{"compound": "ZrTi₅", "space_group": "P6̄m2", "system": "at 10 GPa", "method": "DFT-PBEsol", "relative volume change [%]": -7.346}
{"compound": "NbWMo", "space_group": "P3m1", "system": "at 2 GPa", "method": "DFT (r2SCAN)", "relative volume change [%]": -0.766}
{"compound": "V₆As₅P", "space_group": "P6̄2m", "system": "at 1.5 GPa", "method": "DFT-PBEsol", "relative volume change [%]": -0.991}
{"compound": "HfZr4O10", "space_group": "R-3m", "system": "at 20 GPa", "method": "DFT (r2SCAN)", "relative volume change [%]": -6.480}
{"compound": "MgCuO2", "space_group": "P4mm", "system": "at 4 GPa", "method": "rev-vdW-DF2", "relative volume change [%]": -9.093}
{"compound": "In₄AlBN₆", "space_group": "P3m1", "system": "at 16 GPa", "method": "DFT-PBEsol", "relative volume change [%]": -8.517}
{"compound": "Pb₃Sn₂ZnS₆", "space_group": "P4mm", "system": "at 0.5 GPa", "method": "DFT (r2SCAN)", "relative volume change [%]": -1.139}
{"compound": "RbScTi₂O₆", "space_group": "I4̄2m", "system": "at 10 GPa", "method": "DFT (r2SCAN)", "relative volume change [%]": -4.618}
{"compound": "SnCdO₂", "space_group": "P4mm", "system": "at 3 GPa", "method": "rev-vdW-DF2", "relative volume change [%]": -6.370}
{"compound": "Cu₂Ga₃Al₃", "space_group": "P4̄m2", "system": "at 5 GPa", "method": "DFT-PBEsol", "relative volume change [%]": -4.618}
{"compound": "CdZn2P2", "space_group": "P-42m", "system": "at 10 GPa", "method": "DFT-PBEsol", "relative volume change [%]": -9.954}
{"compound": "wurtzite AlN", "space_group": "P63mc", "system": "at 3 GPa", "method": "DFT-PBE", "relative volume change [%]": -1.498}
{"compound": "BiFeS3", "space_group": "R3m", "system": "at 8 GPa", "method": "DFT-PBEsol", "relative volume change [%]": -14.54}
{"compound": "Zn₂Al₂O₅", "space_group": "P6₃/mmc", "system": "at 8 GPa", "method": "DFT-PBEsol", "relative volume change [%]": -3.878}
{"compound": "Pb₂HfZrO₆", "space_group": "P4/mmm", "system": "at 6 GPa", "method": "DFT-PBEsol", "relative volume change [%]": -3.138}
{"compound": "In3Ga2AlAsN5", "space_group": "P3m1", "system": "at 2 GPa", "method": "DFT-PBEsol", "relative volume change [%]": -1.508}